DFT results

NbRu4Al3 in Pmmm | SevenNet-0 (machine-learned potential) | lowest optical phonon at the zone centre (negative if imaginary): 64.85 cm⁻¹
tetragonal AgCuMgSiSe₄ in I4̄ | DFT-r2SCAN | lowest optical phonon at the zone centre (negative if imaginary): 47.13 cm⁻¹